First-principles data

Within DFT (r2SCAN), Ca₂Pd₄Ga₃Al (No. 115) (remark: metallic, and in good metals electrons carry most of the heat) is found to have a Pugh's ductility index (B/G) of 4.17, a longitudinal sound velocity of 4.37 km s⁻¹, a S-wave velocity V_S of 1.86 km s⁻¹, an average sound velocity of 2.11 km s⁻¹, a Θ_D of 236 K and a minimal lattice thermal conductivity (k_min) of 0.64 W m-1 K-1.
Within DFT (r2SCAN), NbMnSb (No. 216) (remark: metallic, and in good metals electrons carry most of the heat) is found to have a Pugh's ductility index (B/G) of 1.56, a longitudinal sound velocity of 5.05 km s⁻¹, a S-wave velocity V_S of 2.97 km s⁻¹, an average sound velocity of 3.29 km s⁻¹, a Θ_D of 369 K and a minimal lattice thermal conductivity (k_min) of 0.87 W m-1 K-1.
Sc₂Mg₂Rh (No. 139) was studied in DFT (r2SCAN) (remark: metallic, and in good metals electrons carry most of the heat), where its Pugh's ductility index (B/G) equals 2.01, its longitudinal sound velocity equals 5.19 km s⁻¹, its S-wave velocity V_S equals 2.84 km s⁻¹, its average sound velocity equals 3.17 km s⁻¹, its Θ_D equals 344 K and its minimal lattice thermal conductivity (k_min) equals 0.81 W m-1 K-1.
Within DFT (r2SCAN), Ca₂Zn₃Sn₆ (No. 63) (remark: metallic, and in good metals electrons carry most of the heat) is found to have a Pugh's ductility index (B/G) of 1.98, a longitudinal sound velocity of 3.76 km s⁻¹, a S-wave velocity V_S of 2.07 km s⁻¹, an average sound velocity of 2.31 km s⁻¹, a Θ_D of 236 K and a minimal lattice thermal conductivity (k_min) of 0.52 W m-1 K-1.
CaNiZnGe2 (I-4m2) was studied in DFT (r2SCAN) (remark: metallic, and in good metals electrons carry most of the heat), where its Pugh's ductility index (B/G) equals 2.03, its longitudinal sound velocity equals 4.93 km s⁻¹, its S-wave velocity V_S equals 2.69 km s⁻¹, its average sound velocity equals 3.00 km s⁻¹, its Θ_D equals 345 K and its minimal lattice thermal conductivity (k_min) equals 0.86 W m-1 K-1.
monoclinic CoSb₂ was studied in DFT (r2SCAN) (remark: metallic, and in good metals electrons carry most of the heat), where its Pugh's ductility index (B/G) equals 1.48, its longitudinal sound velocity equals 4.94 km s⁻¹, its S-wave velocity V_S equals 2.95 km s⁻¹, its average sound velocity equals 3.26 km s⁻¹, its Θ_D equals 357 K and its minimal lattice thermal conductivity (k_min) equals 0.82 W m-1 K-1.
Within DFT (r2SCAN), MnPt₁₂Sn₃ (No. 123) (remark: metallic, and in good metals electrons carry most of the heat) is found to have a Pugh's ductility index (B/G) of 3.12, a longitudinal sound velocity of 4.21 km s⁻¹, a S-wave velocity V_S of 1.99 km s⁻¹, an average sound velocity of 2.24 km s⁻¹, a Θ_D of 265 K and a minimal lattice thermal conductivity (k_min) of 0.72 W m-1 K-1.
La₃FeAlS₇ (No. 173) was studied in DFT (r2SCAN), where its Pugh's ductility index (B/G) equals 2.29, its longitudinal sound velocity equals 4.66 km s⁻¹, its S-wave velocity V_S equals 2.45 km s⁻¹, its average sound velocity equals 2.74 km s⁻¹, its Θ_D equals 287 K and its minimal lattice thermal conductivity (k_min) equals 0.66 W m-1 K-1.
ZnSc₂S₄ (No. 62) was studied in DFT (r2SCAN), where its Pugh's ductility index (B/G) equals 2.02, its longitudinal sound velocity equals 6.32 km s⁻¹, its S-wave velocity V_S equals 3.45 km s⁻¹, its average sound velocity equals 3.85 km s⁻¹, its Θ_D equals 417 K and its minimal lattice thermal conductivity (k_min) equals 0.97 W m-1 K-1.
Within DFT (r2SCAN), YSc₂ZnN (No. 123) (remark: metallic, and in good metals electrons carry most of the heat) is found to have a Pugh's ductility index (B/G) of 1.38, a longitudinal sound velocity of 6.58 km s⁻¹, a S-wave velocity V_S of 3.99 km s⁻¹, an average sound velocity of 4.41 km s⁻¹, a Θ_D of 497 K and a minimal lattice thermal conductivity (k_min) of 1.2 W m-1 K-1.
Bi2Cu2HfO4S2 (I4/mmm) was studied in DFT (r2SCAN), where its Pugh's ductility index (B/G) equals 2.22, its longitudinal sound velocity equals 4.73 km s⁻¹, its S-wave velocity V_S equals 2.51 km s⁻¹, its average sound velocity equals 2.80 km s⁻¹, its Θ_D equals 343 K and its minimal lattice thermal conductivity (k_min) equals 0.91 W m-1 K-1.
Within DFT (r2SCAN), Ca4Al3Sn (Pmm2) (remark: metallic, and in good metals electrons carry most of the heat) is found to have a Pugh's ductility index (B/G) of 1.51, a longitudinal sound velocity of 5.31 km s⁻¹, a S-wave velocity V_S of 3.15 km s⁻¹, an average sound velocity of 3.49 km s⁻¹, a Θ_D of 338 K and a minimal lattice thermal conductivity (k_min) of 0.68 W m-1 K-1.
Y₃AuIn₂ (No. 123) was studied in DFT (r2SCAN) (remark: metallic, and in good metals electrons carry most of the heat), where its Pugh's ductility index (B/G) equals 2.20, its longitudinal sound velocity equals 3.86 km s⁻¹, its S-wave velocity V_S equals 2.05 km s⁻¹, its average sound velocity equals 2.29 km s⁻¹, its Θ_D equals 232 K and its minimal lattice thermal conductivity (k_min) equals 0.51 W m-1 K-1.
Sc₂AgAl₉ (No. 123) was studied in DFT (r2SCAN) (remark: metallic, and in good metals electrons carry most of the heat), where its Pugh's ductility index (B/G) equals 1.87, its longitudinal sound velocity equals 6.65 km s⁻¹, its S-wave velocity V_S equals 3.71 km s⁻¹, its average sound velocity equals 4.13 km s⁻¹, its Θ_D equals 479 K and its minimal lattice thermal conductivity (k_min) equals 1.2 W m-1 K-1.
Within r2SCAN+U+rVV10, FeTe₃O₇Cl (No. 14) is found to have a Pugh's ductility index (B/G) of 1.77, a longitudinal sound velocity of 3.77 km s⁻¹, a S-wave velocity V_S of 2.14 km s⁻¹, an average sound velocity of 2.38 km s⁻¹, a Θ_D of 278 K and a minimal lattice thermal conductivity (k_min) of 0.69 W m-1 K-1.
ScRh₂Si₃ (No. 139) was studied in DFT (r2SCAN) (remark: metallic, and in good metals electrons carry most of the heat), where its Pugh's ductility index (B/G) equals 2.51, its longitudinal sound velocity equals 6.52 km s⁻¹, its S-wave velocity V_S equals 3.33 km s⁻¹, its average sound velocity equals 3.73 km s⁻¹, its Θ_D equals 441 K and its minimal lattice thermal conductivity (k_min) equals 1.2 W m-1 K-1.
Zr₃RhPt₂ZnIn₂ (No. 38) was studied in DFT (r2SCAN) (remark: metallic, and in good metals electrons carry most of the heat), where its Pugh's ductility index (B/G) equals 3.23, its longitudinal sound velocity equals 4.38 km s⁻¹, its S-wave velocity V_S equals 2.05 km s⁻¹, its average sound velocity equals 2.31 km s⁻¹, its Θ_D equals 259 K and its minimal lattice thermal conductivity (k_min) equals 0.67 W m-1 K-1.
Y2Cu2Bi (P4/mbm) was studied in DFT (r2SCAN) (remark: metallic, and in good metals electrons carry most of the heat), where its Pugh's ductility index (B/G) equals 1.92, its longitudinal sound velocity equals 4.06 km s⁻¹, its S-wave velocity V_S equals 2.25 km s⁻¹, its average sound velocity equals 2.50 km s⁻¹, its Θ_D equals 266 K and its minimal lattice thermal conductivity (k_min) equals 0.61 W m-1 K-1.
Zr₃Ni₂AuZn₃ (No. 189) was studied in DFT (r2SCAN) (remark: metallic, and in good metals electrons carry most of the heat), where its Pugh's ductility index (B/G) equals 2.39, its longitudinal sound velocity equals 5.00 km s⁻¹, its S-wave velocity V_S equals 2.59 km s⁻¹, its average sound velocity equals 2.90 km s⁻¹, its Θ_D equals 340 K and its minimal lattice thermal conductivity (k_min) equals 0.88 W m-1 K-1.
Within DFT (r2SCAN), ScPdCuSi2 (I-4m2) (remark: metallic, and in good metals electrons carry most of the heat) is found to have a Pugh's ductility index (B/G) of 2.36, a longitudinal sound velocity of 6.12 km s⁻¹, a S-wave velocity V_S of 3.18 km s⁻¹, an average sound velocity of 3.56 km s⁻¹, a Θ_D of 427 K and a minimal lattice thermal conductivity (k_min) of 1.1 W m-1 K-1.
Within r2SCAN+rVV10, InCl₃ (No. 12) is found to have a Pugh's ductility index (B/G) of 1.82, a longitudinal sound velocity of 2.92 km s⁻¹, a S-wave velocity V_S of 1.65 km s⁻¹, an average sound velocity of 1.83 km s⁻¹, a Θ_D of 183 K and a minimal lattice thermal conductivity (k_min) of 0.39 W m-1 K-1.
Within DFT (r2SCAN), Mg₃Ni₂Sn (No. 227) (remark: metallic, and in good metals electrons carry most of the heat) is found to have a Pugh's ductility index (B/G) of 1.95, a longitudinal sound velocity of 5.33 km s⁻¹, a S-wave velocity V_S of 2.94 km s⁻¹, an average sound velocity of 3.28 km s⁻¹, a Θ_D of 380 K and a minimal lattice thermal conductivity (k_min) of 0.95 W m-1 K-1.
Within DFT (r2SCAN), FeCoAl2 (P4/mmm) (remark: metallic, and in good metals electrons carry most of the heat) is found to have a Pugh's ductility index (B/G) of 1.18, a longitudinal sound velocity of 6.72 km s⁻¹, a S-wave velocity V_S of 4.24 km s⁻¹, an average sound velocity of 4.67 km s⁻¹, a Θ_D of 611 K and a minimal lattice thermal conductivity (k_min) of 1.6 W m-1 K-1.
zinc-blende Sn₀.₅Ge₀.₅ was studied in DFT (r2SCAN), where its Pugh's ductility index (B/G) equals 1.50, its longitudinal sound velocity equals 4.32 km s⁻¹, its S-wave velocity V_S equals 2.56 km s⁻¹, its average sound velocity equals 2.84 km s⁻¹, its Θ_D equals 276 K and its minimal lattice thermal conductivity (k_min) equals 0.56 W m-1 K-1.